We ran r2SCAN+rVV10 on the etch step (*O)3Si(NH2) + HF(g) → (*O)3SiF + NH3(g) (HF replacing NH2) on α-cristobalite SiO2(101) surface with 4.9 single silanols/nm² (cell area 1.63 nm²) (remark: not checked against measurements) and found that its adsorption energy before reaction (negative if bound) is -0.87 eV, its reaction energy (from the separated reactants to the separated products) is -0.73 eV, its reaction energy (from the separated reactants to the adsorbed products, before desorption) is -1.08 eV and its desorption energy of the gaseous product is 0.35 eV. We ran RPBE//r2SCAN+rVV10 on the reaction Si2H6(g) + H* → SiH3* + SiH4(g) (exchange with a surface group; the molecule's Si atom gives one of its own H atoms to the leaving group, and takes the surface's) at a surface Si atom on H-covered Si(001)-2×1, strained by +1.5% in its plane (2.44 nm² cell) (remark: not checked against measurements) and found that its adsorption energy before reaction (negative if bound) is 0.37 eV, its reaction energy (from the separated reactants to the separated products) is -0.11 eV, its reaction energy (from the separated reactants to the adsorbed products, before desorption) is 0.09 eV and its desorption energy of the gaseous product is -0.20 eV. We ran r2SCAN+rVV10 on the reaction SnCl4(g) → SnCl3* + Cl* (dissociative adsorption; SnCl3 goes to the Ge atom and Cl to the Si atom) at neighbouring atoms of two dimers in one row (bare Si and bare Ge) on otherwise hydrogen-terminated Si(001) 2x1 surface (2.36 nm² supercell) (remark: not checked against measurements) and found that its adsorption energy before reaction (negative if bound) is -0.38 eV and its reaction energy (from the separated reactants to the product) is -3.27 eV. We ran ωB97M-V//r2SCAN+rVV10 on the reaction SiH2Cl2(g) + H* → SiHCl2* + H2(g) (exchange with a surface group; the two bonds swap partners) at a surface Ge atom on H-terminated Ge(110) (1.36 nm² supercell) (remark: not checked against measurements) and found that its adsorption energy before reaction (negative if bound) is -0.28 eV, its reaction energy (from the separated reactants to the separated products) is -0.33 eV, its reaction energy (from the separated reactants to the adsorbed products, before desorption) is -0.38 eV and its desorption energy of the gaseous product is 0.05 eV. When the reaction N-H* + Hf(OMe)4 → N-Hf(OMe)3* + MeOH (first ligand exchange) on β-Si3N4(0001) terminated with 6.0 NH2 and 6.0 NH groups per nm² (1.50 nm² supercell) is calculated with rev-vdW-DF2//r2SCAN+rVV10 (remark: not checked against measurements), the adsorption energy before reaction (negative if bound) is -1.01 eV, the reaction energy (from the separated reactants to the separated products) is 0.20 eV, the reaction energy (from the separated reactants to the separated products, at the best site found) is -0.16 eV, the reaction energy (from the separated reactants to the adsorbed products, before desorption) is -0.54 eV and the desorption energy of the gaseous product is 0.74 eV. When the reaction C3H8(g) → CH(CH3)2* + H* (dissociative adsorption) at two neighbouring top atoms (bare C and bare C) on 4H-SiC (000-1) surface with the remaining sites H-covered (0.98 nm² supercell) is calculated with r2SCAN+rVV10 (remark: not checked against measurements), the adsorption energy before reaction (negative if bound) is -0.32 eV and the reaction energy (from the separated reactants to the product) is -2.92 eV. When the reaction GaCH3(g) + NH2* → NH(GaH(CH3))* (insertion in a surface bond) at a surface Ga atom on otherwise H-covered GaN(0001) (H on three top atoms in four, a neighbouring Ga bears H, 1.05 nm² cell) is calculated with ωB97M-V//r2SCAN+rVV10 (remark: not checked against measurements; the surface rearranged as it relaxed), the adsorption energy before reaction (negative if bound) is -2.85 eV and the reaction energy (from the separated reactants to the product) is -1.90 eV.